| compound | space group | system | functional | remark | result |
|---|---|---|---|---|---|
| α-cristobalite SiO2(101) with 4.9 single silanols per nm² | - | reaction O-Mn(C5H5)* + H2O → O-Mn(OH)* + CpH (co-reactant's ligand exchange; following O-H* + MnCp2 → O-Mn(C5H5)* + CpH; the grafted Mn is bonded to one O and one OH of the surface), 1.63 nm² cell | r2SCAN+rVV10 | the reference surface isn't in its lowest form; the reference surface relaxed to a lower form | TS distance between the H and C atoms that become bonded 1.34 Å; TS distance between the Mn and O atoms that become bonded 2.05 Å; d(O–H) at the TS (bond cleaved) 1.33 Å; length of the shortest of 5 scissile Mn–C bonds in the TS geometry 2.38 Å; TS bond length r(Mn–C), longest of 5 bonds broken in the reaction 3.08 Å; lower limit of the transition-state imaginary frequency 939 cm⁻¹ |
| ordered Hf₀.₅Zr₀.₅O₂ | Pc, no. 7 | hydrogen–tantalum complex (Hᵢ–Ta_Hf), polar orthorhombic phase, Hf and Zr in alternate (001) planes, charge -1, spin 1/2, about C1 symmetry, nucleus: O with 1 Ta at 2.05 Å, 2 Zr at 2.05 to 2.13 Å and 1 H at 2.28 Å, 2.05 Å from the atom with the most spin | PBEsol on HSE06 geometries | - | ¹⁷O A_iso -2.98 MHz; ¹⁷O dipolar hyperfine coupling T (A∥ = a_iso + 2T) -4.77 MHz; ¹⁷O quadrupole coupling constant 2.25 MHz; atomic spin population (Voronoi partitioning) 0.052 electrons |
| bilayer of SnSSe (Se-Sn-S from the bottom) on PtSe₂ in AbC BaC stacking | - | atomic planes listed from the bottom, A/B/C for anions, layers strained to share one in-plane unit cell | r2SCAN+rVV10 | not checked against measurements | E_VBM relative to the top-surface vacuum level, at k = Γ + 0.34(K − Γ) -6.201 eV; share of the VBM partial charge density in layer 1 from the bottom 87 %; share of the VBM partial charge density in layer 2 from the bottom 13 %; CBM at M vs. vacuum (top surface) -5.334 eV; projected weight of the lowest-energy conduction band state on layer 1 from the bottom 5 %; projected weight of the lowest-energy conduction band state on layer 2 from the bottom 95 % |
| zircon (ZrSiO₄) | - | vacancy–lanthanum complex (V_O–La_Zr), charge +2, spin 1/2, about C1 symmetry, nucleus: Si with 4 O at 1.61 to 1.65 Å, 2.89 Å from the atom with the most spin | r2SCAN on HSE06 geometries | the defect's images may have set the spin's place; the isotropic part lacks core polarization | isotropic ²⁹Si hyperfine parameter A_iso 12.7 MHz; anisotropic ²⁹Si hyperfine constant b (A∥ = a + 2b) -0.49 MHz |
| initially bare Pd(111), after adsorbing 11.4 F per nm² | - | 0.79 nm² cell | r2SCAN+rVV10 | a rebuilt layer, which a real surface needn't reach; its electronic state is in doubt; r2SCAN+rVV10's magnetism here may be an artefact | ⟨q_Bader⟩ before modification, surface Pd sites taking up 2 added F -0.04 e; mean atoms-in-molecules (AIM) Bader charge after the modification for surface Pd having 2 added F in its coordination shell 0.37 e; avg. Pd-Pd back bond length, surface before modification, intact bonds, surface Pd with 2 added F 2.754 Å; post-modification average Pd–Pd back-bond distance (unbroken bonds) at surface Pd sites with 2 added F 2.793 Å |
| Mn diffusion along the coincidence interface between Cu (111) and Ti (0001) | - | 4:3 surface unit cells, twist angle 30°, in-plane strain in Ti of -0.6% and -0.6% | r2SCAN | this method missed its lab check; an idealized interface | segregation energy relative to the most stable site in bulk Cu (negative = favourable) 0.01 eV |
| AlN | - | vacancy–silicon complex (V_N–Si_Al), spin state with total moment 1 μB for defect charge +3 and 0 μB for defect charge +2, metastable form of the defect at charge +3 | HSE06 | one charge is never the lowest (negative U); the pair isn't bound at some charges; such values missed their lab check | full width at half maximum of the emission band at 0 K for electron capture at charge +3 0.54 eV |
| 4H-SiC | - | complex of substitutional vanadium on the silicon site and a carbon-on-silicon antisite defect, 4H polytype, charge +1, Cs symmetry, local vibrational mode: the 6th highest of 6 found about its light atoms, mainly a stretch of C-C, in a phonon gap | r2SCAN | its lab check passed, but had no case like this; the defect has a further local mode, which wasn't calculated | ¹²C→¹³C isotope shift of the harmonic frequency for the defect's C atom -6.6 cm⁻¹; change in harmonic wavenumber when one carbon-12 atom 1.67 Å from the defect's carbon is replaced by carbon-13 -9.2 cm⁻¹ |